Simulation summary

When C4H6N2Te2Ge [#59] is calculated with CAM-B3LYP+SOC, the calculated band gap is 6.24 eV.

When Sn2Te [#12] is calculated with DFT (PBEsol), the volume is 29.8 Å³/atom.

When TaW3Se8 [#187] (-0.8% biaxial strain in the (0001) plane) is calculated with rev-vdW-DF2, the volume is 20.7 Å³/atom.

When Ca2PdIrIn [Pnma] is calculated with DFT (PBEsol), the energy of formation is -0.54 eV/atom.

We ran HSE06+D3(BJ) on O [P41212] (at 4 GPa) and found that its calculated band gap is 2.83 eV.

When TiTcNiAl [#216] is calculated with PET-OMat-S (machine-learned potential), the longitudinal speed of sound in a polycrystal is 6.443 km/s, the transverse speed of sound in a polycrystal is 3.515 km/s and the elastic Debye temperature is 488.7 K.

We ran DFT (PBEsol) on Fe8Ag [#139] (-2.4% biaxial strain in the (001) plane) and found that its density of states within about 0.2 eV of the Fermi level is 0.958 states/eV per atom, its spin polarisation near the Fermi level is -11.14 %, its largest spin moment on one atom is 2.429 μB, its energy relative to the unstrained cell is 6.153 meV/atom and its mean in-plane stress, positive in tension is -3.767 GPa.

We ran optB88-vdW+SOC on UOsGa5 [#123] and found that its density of states within about 0.4 eV of the Fermi level is 0.819 states/eV per atom, its largest spin moment on one atom is 1.272 μB and its largest orbital moment on one atom, in size is 1.304 μB.

When BaAgCuBi2 [#129] is calculated with MS0, the energy of formation is -0.46 eV/atom.

When NiV2S4 [#12] (on the lattice of NiAl2S4) is calculated with DFT (PBEsol), the calculated band gap is 0.00 eV.

We ran PBEsol+SOC on ZrIrCo4 [#216] (+0.5% uniaxial strain along [001]) and found that its density of states within about 0.2 eV of the Fermi level is 1.276 states/eV per atom, its largest spin moment on one atom is 1.428 μB and its largest orbital moment on one atom, in size is 0.100 μB.

When Pd5PbAs [P4/mmm] is calculated with WC, the density of states within about 0.2 eV of the Fermi level is 0.453 states/eV per atom.

We ran rVV10 on C12H10CuN12 [#2] (-1.5% biaxial strain in the (001) plane) and found that its largest spin moment on one atom is 0.615 μB, its energy relative to the unstrained cell is 0.446 meV/atom and its mean in-plane stress, positive in tension is -0.482 GPa.

When PbZrO3 [Amm2] (+1.5% uniaxial strain along [001], other dimensions held) is calculated with CHGNet 0.3.0+D3(BJ) (machine-learned potential), the energy relative to the unstrained cell is 1.554 meV/atom and the uniaxial stress, positive in tension is 2.097 GPa.

When AgTlGeF6 [#216] (on the lattice of NaTlGeF6) is calculated with DFT (PBEsol), the shear modulus (Hill average) is 8.24 GPa, the Young's modulus (Hill average) is 23.79 GPa, the elastic constant C11 is 112.7 GPa, the elastic constant C12 is 48.23 GPa and the elastic constant C44 is 1.62 GPa.

When C38H52N2Te2 [P-1] is calculated with HSE06+D3, the volume is 9.0 Å³/atom.